Calculated properties

AsNO (#9) / GLLB-SC (remark: doubtful) / mh* (harmonic average over directions): 2.429 m_0
NaAlSe2 (#122), on the lattice of AgAlSe2 / mBEEF / mh* (harmonic average over directions): 1.868 m_0
CdZn4Se3Te2 (#8), -0.8% biaxial strain in the (001) plane / DFT (PBEsol) (remark: doubtful) / mh* (harmonic average over directions): 0.460 m_0
okayamalite (Ca2B2SiO7), -2% uniaxial strain along [100] / GLLB-SC (remark: doubtful) / mh* (harmonic average over directions): 3.603 m_0
C26H18Se2 (P-1), at 2 GPa / rVV10 (remark: doubtful: two programs disagree under rVV10) / mh* (harmonic average over directions): 3.173 m_0
CSe2 (#136) / optB88-vdW (remark: doubtful) / mh* (harmonic average over directions): 0.962 m_0
C6Br4O6Ru2 (#12) / r²SCAN+D3(BJ) (remark: doubtful) / mh* (harmonic average over directions): 5.335 m_0
Hf4SnS9Se (P3m1) / rev-vdW-DF2 / mh* (harmonic average over directions): 0.304 m_0
NaLiZnTe2 (I-4m2) / DFT (PBEsol) (remark: doubtful) / mh* (harmonic average over directions): 0.507 m_0
C6H5FN2O2 (#14) / r²SCAN+D3(BJ) (remark: doubtful) / mh* (harmonic average over directions): 3.663 m_0
LiLuO2 (#141), +1.5% biaxial strain in the (110) plane, other dimensions held / r2SCAN meta-GGA / mh* (harmonic average over directions): 1.043 m_0 / elastic strain energy: 3.619 meV atom⁻¹ / average in-plane stress (tensile positive): 3.927 GPa
SnGeO4 (#65), -1.2% biaxial strain in the (100) plane / r2SCAN meta-GGA / mh* (harmonic average over directions): 1.336 m_0 / elastic strain energy: 5.824 meV atom⁻¹ / average in-plane stress (tensile positive): -6.902 GPa
Bi2Si3S9 (P63/m) / SCAN / mh* (harmonic average over directions): 1.415 m_0
MgSn2O3 (#12), -3% biaxial strain in the (001) plane, other dimensions held / r²SCAN+D3(BJ) / mh* (harmonic average over directions): 0.798 m_0 / elastic strain energy: 17.85 meV atom⁻¹ / average in-plane stress (tensile positive): -5.894 GPa
Pb2Hg2ZnTe5 (#119), on the lattice of Cd2Hg2ZnTe5 / DFT (PBEsol) / mh* (harmonic average over directions): 1.091 m_0
Ca2BiI (#166) / TASK / mh* (harmonic average over directions): 0.545 m_0